{"formula": "single Hf adatom at a close-packed step on vicinal Ta(110)", "xc": "PBEsol", "remark": "the same calculation in r2SCAN+rVV10 missed its lab check on barriers", "activation energy for adatom hopping on the upper terrace [eV]": 0.343, "energy barrier for hops parallel to the step, at its lower edge [eV]": 0.370, "activation energy for hopping down over the step edge, starting at the upper edge [eV]": 1.625, "ES barrier for descent by hopping, E_saddle(step) − E_saddle(terrace) [eV]": 1.279, "downhill exchange barrier at the step, from the upper edge [eV]": 0.564, "Schwoebel barrier for exchange at the step edge (descent saddle less terrace saddle) [eV]": 0.219}
{"formula": "single adatom of Ru at a step of type A (square microfacet) on Ru(0001), its edge row having Si in every third site", "xc": "RPBE", "remark": "the same calculation in r2SCAN+rVV10 missed its lab check on barriers; functionals disagree on its spin; the added element's arrangement is assumed", "activation energy for adatom hopping on the upper terrace [eV]": 0.665, "energy barrier for hops parallel to the step, at its lower edge [eV]": 1.104, "activation energy for hopping down over the step edge, starting at the upper edge [eV]": 0.686, "ES barrier for descent by hopping, E_saddle(step) − E_saddle(terrace) [eV]": 0.023, "downhill exchange barrier at the step, from the upper edge [eV]": 0.385, "Schwoebel barrier for exchange at the step edge (descent saddle less terrace saddle) [eV]": -0.278}